Simulation summary

We ran PET-MAD-S 1.6 (machine-learned potential) on orthorhombic TiHf$_2$N$_3$ in Immm (-3% biaxial strain in the (010) plane) and found that its total energy per atom referenced to zero strain is 39.44 meV/atom and its average in-plane stress (tensile positive) is -20.95 GPa.